Simulation summary

Crystal  System  Functional  Remark  Initial-state Mg 2p binding-energy shift from the perfect crystal (mean over 9 atoms 3.0 Å from the defect's centre) [eV]  Initial-state Mg 2p binding-energy shift from the perfect crystal (mean over 2 atoms 4.3 Å from the defect's centre) [eV]
B1 MgO  gallium replacing magnesium, q = -1  r2SCAN  such values missed their lab check, which had only other elements; the frozen core may make Mg's shifts 10 to 20% too large  -0.28  -0.63